{"compound": "the reaction HCOOH* → COOH* + H* on Ru(10-15)", "method": "rev-vdW-DF2", "remark": "this method missed its lab check; the saddle is mainly another motion than the bond's breaking", "activation barrier from the adsorbed reactant [eV]": 0.19, "energy of the transition state relative to the gas-phase reactant [eV]": -1.11}
{"compound": "dissociation of adsorbed CHNH into adsorbed HCN and H on Mo(111)", "method": "optB88-vdW//rev-vdW-DF2", "remark": "the same calculation in rev-vdW-DF2 missed its lab check", "activation barrier from the adsorbed reactant [eV]": 0.92}
{"compound": "reaction Ti(CH3)2Cp2* → Ti(CH3)Cp2* + CH3* on Si-terminated C49-TiSi2(021) (axes a < c < b)", "method": "r2SCAN+rVV10//rev-vdW-DF2", "remark": "the same calculation in rev-vdW-DF2 missed its lab check; only an estimate, as no saddle converged", "activation barrier from the adsorbed reactant [eV]": 0.33, "energy of the transition state relative to the gas-phase reactant [eV]": -1.08}
{"compound": "the reaction Mo(N(CH3)2)2(NH2)* → Mo(N(CH3)2)2(NH)* + H* on Mo/N-terminated β-Mo2N(001)", "method": "rev-vdW-DF2", "remark": "this method missed its lab check", "activation barrier from the adsorbed reactant [eV]": 1.10}
{"compound": "reaction Mo((CH3)3CN)2(CH3NCH2)(N(CH3)2)* → Mo((CH3)3CN)2(N(CH3)2)* + CH3NCH2* on Si-terminated hexagonal MoSi2(10-11)", "method": "r2SCAN+rVV10//rev-vdW-DF2", "remark": "the same calculation in rev-vdW-DF2 missed its lab check; only an estimate, as no saddle converged", "activation barrier from the adsorbed reactant [eV]": 0.87}
{"compound": "surface reaction HF(ads) → F(ads) + H(ads) on Rh(211)", "method": "RPBE//rev-vdW-DF2", "activation barrier from the adsorbed reactant [eV]": 0.59, "energy of the transition state relative to the gas-phase reactant [eV]": 0.50}
{"compound": "the reaction IrF3* → IrF2* + F* on Ir(111)", "method": "optB88-vdW//rev-vdW-DF2", "remark": "the same calculation in rev-vdW-DF2 missed its lab check", "activation barrier from the adsorbed reactant [eV]": 0.57}
{"compound": "surface reaction SiHOC(CH3)(CHC(CH3)(O))(ads) → acac(ads) + SiH(ads) on CsCl-type RuSi(110) with Ru/Si termination", "system": "acac: acetylacetonate", "method": "r2SCAN+rVV10//rev-vdW-DF2", "remark": "the same calculation in rev-vdW-DF2 missed its lab check; close to its periodic image, so may depend on the cell's size", "activation barrier from the adsorbed reactant [eV]": 1.02}
{"compound": "splitting of adsorbed CH3CHCHC into adsorbed CH3CCHC and one hydrogen adatom on the silicon-terminated (210) face of HfSi (axis lengths b < c < a)", "method": "rev-vdW-DF2", "remark": "this method missed its lab check", "activation barrier from the adsorbed reactant [eV]": 1.06}
{"compound": "the reaction C2H2* → 2 CH* on Al/Sc-terminated Al3Sc(111)", "method": "optB88-vdW//rev-vdW-DF2", "remark": "the same calculation in rev-vdW-DF2 missed its lab check", "activation barrier from the adsorbed reactant [eV]": 1.01, "energy of the transition state relative to the gas-phase reactant [eV]": -1.35}
{"compound": "dissociation of adsorbed SiF2I2 into adsorbed SiFI2 and F on the Co/Si-terminated CoSi(100) surface", "method": "optB88-vdW//rev-vdW-DF2", "remark": "the same calculation in rev-vdW-DF2 missed its lab check; only an estimate, as no saddle converged", "activation barrier from the adsorbed reactant [eV]": 0.56, "energy of the transition state relative to the gas-phase reactant [eV]": -0.72}
{"compound": "dissociation of adsorbed CH3CH into adsorbed CH3 and CH on Ni/Si-terminated NiSi(010) (lattice parameters b < a < c)", "method": "RPBE//rev-vdW-DF2", "remark": "the surface itself rearranges", "activation barrier from the adsorbed reactant [eV]": 1.76}
{"compound": "CH3NH* → CH3* + NH* on Al-terminated θ-CuAl2(001)", "method": "r2SCAN+rVV10//rev-vdW-DF2", "remark": "the same calculation in rev-vdW-DF2 missed its lab check", "activation barrier from the adsorbed reactant [eV]": 1.95}
{"compound": "splitting of surface-bound AlH3(N(CH3)3) into surface-bound AlH3 and N(CH3)3 fragments on the (111) face of copper", "method": "RPBE//rev-vdW-DF2", "remark": "it probably has a faster way to split", "activation barrier from the adsorbed reactant [eV]": 0.62, "energy of the transition state relative to the gas-phase reactant [eV]": 0.08}
{"compound": "the reaction cyclo[CH2CH2CH2CH2CH]* → cyclo[CH2CH2CH2CHCH]* + H* on Si-terminated Mo3Si(110)", "method": "r2SCAN+rVV10//rev-vdW-DF2", "remark": "the same calculation in rev-vdW-DF2 missed its lab check", "activation barrier from the adsorbed reactant [eV]": 1.19}
{"compound": "the reaction Ru(Me-amd)2(CO)2* → Ru(CH3NC(CH3)NCH2)(Me-amd)(CO)2* + H* on Al-terminated RuAl(100)", "system": "Me-amd: N,N'-dimethylacetamidinate", "method": "r2SCAN+rVV10//rev-vdW-DF2", "remark": "the same calculation in rev-vdW-DF2 missed its lab check", "activation barrier from the adsorbed reactant [eV]": 1.66, "energy of the transition state relative to the gas-phase reactant [eV]": -0.57}
{"compound": "reaction WO(Cp)* → W(Cp)* + O* on W(110)", "method": "rev-vdW-DF2", "remark": "this method missed its lab check; the barrier may be too low, as DFT didn't follow the whole path", "activation barrier from the adsorbed reactant [eV]": 0.86}